DFT results

At the r²SCAN+rVV10 level, LaInI4 (space group Amm2) shows a ΔH_f of -1.3 eV per atom. At the r²SCAN level, orthorhombic LiTi2N3 (space group #71) shows a static dielectric constant ε_0 of 159. According to HSE, monoclinic Sn4O(PO4)2 (space group #4) has a calculated lowest direct bandgap of 3.65 eV. According to r²SCAN, cubic NaCuH3 (space group #221) has a dω/dP of the highest-frequency Γ-point mode of 31.05 cm⁻¹ per GPa, a Grüneisen parameter γ of the highest Γ-point mode of 1.71, a minimum Grüneisen parameter of zone-center modes above 50 cm⁻¹ of 0.31, a B (hydrostatic compression) of 74 GPa and a maximum phonon frequency ω_max at the Gamma point (no NAC) of 1341 1/cm.